Calculations on Ca2Pt4InSn3 [#115] with DFT (r2SCAN) yield a Ca-3d N(E_F) per eV per Ca atom of 0.39, a Pt-5d N(E_F) per eV per Pt atom of 0.31, an In-5s N(E_F) per eV per In atom of 0.053, an In-5p N(E_F) per eV per In atom of 0.47, a Sn-5s N(E_F) per eV per Sn atom of 0.051 and a Sn-5p N(E_F) per eV per Sn atom of 0.48.
With DFT (r2SCAN), we obtain for Pd6CuZn5 [#65] a Pd-4d N(E_F) per eV per Pd atom of 0.11, a Cu-3d N(E_F) per eV per Cu atom of 0.12 and a Zn-3d N(E_F) per eV per Zn atom of 0.007.
With DFT (r2SCAN), we obtain for WFeRhIr [#119] a W-5d N(E_F) per eV per W atom of 0.50, a Fe-3d N(E_F) per eV per Fe atom of 0.66, a Rh-4d N(E_F) per eV per Rh atom of 0.33 and an Ir-5d N(E_F) per eV per Ir atom of 0.34.
With DFT (r2SCAN), we obtain for CaCoGa3 [#107] a Ca-3d N(E_F) per eV per Ca atom of 0.37, a Co-3d N(E_F) per eV per Co atom of 1.28, a Ga-4s N(E_F) per eV per Ga atom of 0.042 and a Ga-4p N(E_F) per eV per Ga atom of 0.35.
With DFT (r2SCAN), we obtain for Sc4Hf2C3S3 [#15] a Sc-3d N(E_F) per eV per Sc atom of 0.47, a Hf-5d N(E_F) per eV per Hf atom of 0.51, a C-2p N(E_F) per eV per C atom of 0.058 and a S-3p N(E_F) per eV per S atom of 0.044.
With DFT (r2SCAN), we obtain for ordered Cu3Ge0.25Si0.75 [#123] a Cu-3d N(E_F) per eV per Cu atom of 0.098, a Ge-4s N(E_F) per eV per Ge atom of 0.092, a Ge-4p N(E_F) per eV per Ge atom of 0.45 and a Si-3p N(E_F) per eV per Si atom of 0.44.
With DFT (r2SCAN), we obtain for Ni4Rh5 [#139] a Ni-3d N(E_F) per eV per Ni atom of 0.87 and a Rh-4d N(E_F) per eV per Rh atom of 0.90.
Calculations on AgCu2SbSe4 [#121] with DFT (r2SCAN) yield an Ag-4d N(E_F) per eV per Ag atom of 0.016, a Cu-3d N(E_F) per eV per Cu atom of 0.054, a Sb-5s N(E_F) per eV per Sb atom of 0.021, a Sb-5p N(E_F) per eV per Sb atom of 0.003 and a Se-4p N(E_F) per eV per Se atom of 0.056.
With DFT (r2SCAN), we obtain for PrCuAl3 [#107] a Pr-5d N(E_F) per eV per Pr atom of 0.50, a Cu-3d N(E_F) per eV per Cu atom of 0.059 and an Al-3p N(E_F) per eV per Al atom of 0.17.
Calculations on V3CrMn4 [#123] with DFT (r2SCAN) yield a V-3d N(E_F) per eV per V atom of 0.49, a Cr-3d N(E_F) per eV per Cr atom of 0.37 and a Mn-3d N(E_F) per eV per Mn atom of 0.26.
Calculations on NbPtZn [#194] with DFT (r2SCAN) yield a Nb-4d N(E_F) per eV per Nb atom of 0.84, a Pt-5d N(E_F) per eV per Pt atom of 0.16 and a Zn-3d N(E_F) per eV per Zn atom of 0.013.
With DFT (r2SCAN), we obtain for ScHfGa6 [P4/mmm] a Sc-3d N(E_F) per eV per Sc atom of 0.36, a Hf-5d N(E_F) per eV per Hf atom of 0.36, a Ga-4s N(E_F) per eV per Ga atom of 0.071 and a Ga-4p N(E_F) per eV per Ga atom of 0.15.
Calculations on Sc4RuCu3 [P4/mmm] with DFT (r2SCAN) yield a Sc-3d N(E_F) per eV per Sc atom of 0.70, a Ru-4d N(E_F) per eV per Ru atom of 0.28 and a Cu-3d N(E_F) per eV per Cu atom of 0.12.
With r²SCAN+rVV10, we obtain for Ba4Se2BrCl [#10] a Ba-5d N(E_F) per eV per Ba atom of 0.76, a Se-4p N(E_F) per eV per Se atom of 0.036, a Br-4p N(E_F) per eV per Br atom of 0.036 and a Cl-3p N(E_F) per eV per Cl atom of 0.035.
Calculations on MgZrAu6 [#12] with DFT (r2SCAN) yield a Zr-4d N(E_F) per eV per Zr atom of 0.94 and an Au-5d N(E_F) per eV per Au atom of 0.073.
Calculations on CuMg6ZnO8 [#123] with r²SCAN+U yield a Cu-3d N(E_F) per eV per Cu atom of 0.39, a Zn-3d N(E_F) per eV per Zn atom of 0.002 and an O-2p N(E_F) per eV per O atom of 0.028.
Calculations on TbCr6Ge6 [#38] with DFT (r2SCAN) yield a Tb-5d N(E_F) per eV per Tb atom of 0.41, a Cr-3d N(E_F) per eV per Cr atom of 0.45, a Ge-4s N(E_F) per eV per Ge atom of 0.027 and a Ge-4p N(E_F) per eV per Ge atom of 0.12.
Calculations on Ba2Mg4Ge3Si [#115] with DFT (r2SCAN) yield a Ba-5d N(E_F) per eV per Ba atom of 0.15, a Ge-4s N(E_F) per eV per Ge atom of 0.019, a Ge-4p N(E_F) per eV per Ge atom of 0.50 and a Si-3p N(E_F) per eV per Si atom of 0.39.
Calculations on VFe2 [I4/mmm] with DFT (r2SCAN) yield a V-3d N(E_F) per eV per V atom of 0.39 and a Fe-3d N(E_F) per eV per Fe atom of 0.29.
With DFT (r2SCAN), we obtain for Ca2MgZn3Ge4 [P-4m2] a Ca-3d N(E_F) per eV per Ca atom of 0.14, a Zn-3d N(E_F) per eV per Zn atom of 0.013, a Ge-4s N(E_F) per eV per Ge atom of 0.038 and a Ge-4p N(E_F) per eV per Ge atom of 0.35.
Calculations on Zn3GaCr8S16 [#160] with DFT (r2SCAN) yield a Zn-3d N(E_F) per eV per Zn atom of 0.003, a Ga-4s N(E_F) per eV per Ga atom of 0.16, a Ga-4p N(E_F) per eV per Ga atom of 0.20, a Cr-3d N(E_F) per eV per Cr atom of 0.49 and a S-3p N(E_F) per eV per S atom of 0.083.
With DFT (r2SCAN), we obtain for Zr2TaAl [#123] a Zr-4d N(E_F) per eV per Zr atom of 0.85, a Ta-5d N(E_F) per eV per Ta atom of 1.51 and an Al-3p N(E_F) per eV per Al atom of 0.55.
Calculations on Sc2Cr2Ge2C [#139] with DFT (r2SCAN) yield a Sc-3d N(E_F) per eV per Sc atom of 0.67, a Cr-3d N(E_F) per eV per Cr atom of 0.90, a Ge-4s N(E_F) per eV per Ge atom of 0.019, a Ge-4p N(E_F) per eV per Ge atom of 0.22 and a C-2p N(E_F) per eV per C atom of 0.19.
With DFT (r2SCAN), we obtain for HfZrTiNi3PdAs4 [#6] a Hf-5d N(E_F) per eV per Hf atom of 0.17, a Zr-4d N(E_F) per eV per Zr atom of 0.19, a Ti-3d N(E_F) per eV per Ti atom of 0.40, a Ni-3d N(E_F) per eV per Ni atom of 0.15, a Pd-4d N(E_F) per eV per Pd atom of 0.057 and an As-4s N(E_F) per eV per As atom of 0.004.